DFT results

TiNb2Rh (P4mm) / r2SCAN / mean Bader charge (Ti): 1.10 e / mean Bader charge (Nb): 0.15 e / mean Bader charge (Rh): -1.40 e
RbK2PaS4 (P2/m) / r2SCAN+rVV10 / mean Bader charge (Rb): 0.78 e / mean Bader charge (K): 0.82 e / mean Bader charge (Pa): 2.35 e / mean Bader charge (S): -1.19 e
Te2Se (Pnnm) / r2SCAN+rVV10 / mean Bader charge (Te): 0.10 e / mean Bader charge (Se): -0.20 e
SrMgIn2 (Cmcm) / r2SCAN / mean Bader charge (Sr): 1.31 e / mean Bader charge (Mg): 1.28 e / mean Bader charge (In): -1.30 e
CoNiZnAl (P4mm) / r2SCAN / mean Bader charge (Co): -1.11 e / mean Bader charge (Ni): -1.01 e / mean Bader charge (Zn): 0.17 e / mean Bader charge (Al): 1.95 e
Gd5Lu3O12 (I212121) / r2SCAN / mean Bader charge (Gd): 2.12 e / mean Bader charge (Lu): 2.19 e / mean Bader charge (O): -1.43 e
CoPd2Al8 (C2/m) / r2SCAN / mean Bader charge (Co): -4.19 e / mean Bader charge (Pd): -2.94 e / mean Bader charge (Al): 1.26 e
LaAg4Zn (F-43m) / r2SCAN / mean Bader charge (La): 1.53 e / mean Bader charge (Ag): -0.34 e / mean Bader charge (Zn): -0.15 e
Ca2Sn2As3 (C2/m) / r2SCAN+rVV10 / mean Bader charge (Ca): 1.46 e / mean Bader charge (Sn): 0.43 e / mean Bader charge (As): -1.26 e
Sr6Au2In (Immm) / r2SCAN / mean Bader charge (Sr): 1.12 e / mean Bader charge (Au): -1.86 e / mean Bader charge (In): -2.41 e
Tl2AgPSe4 (I-4) / r2SCAN+rVV10 / mean Bader charge (Tl): 0.58 e / mean Bader charge (Ag): 0.32 e / mean Bader charge (P): 0.51 e / mean Bader charge (Se): -0.49 e
Y8PtTe4S3 (R-3m) / r2SCAN+rVV10 / mean Bader charge (Y): 1.71 e / mean Bader charge (Pt): -2.67 e / mean Bader charge (Te): -1.44 e / mean Bader charge (S): -1.74 e
Pd3AuZn4 (P4/mmm) / r2SCAN / mean Bader charge (Pd): -0.48 e / mean Bader charge (Au): -0.57 e / mean Bader charge (Zn): 0.50 e
C8H14O2N2 (P-1) / r2SCAN+rVV10 / mean Bader charge (C): 0.47 e / mean Bader charge (H): 0.10 e / mean Bader charge (O): -1.26 e / mean Bader charge (N): -1.33 e
IrZn (C2/m) / r2SCAN / mean Bader charge (Ir): -0.57 e / mean Bader charge (Zn): 0.57 e
KCuZrF7 (Cmcm) / r2SCAN+U / mean Bader charge (K): 0.92 e / mean Bader charge (Cu): 1.46 e / mean Bader charge (Zr): 2.88 e / mean Bader charge (F): -0.75 e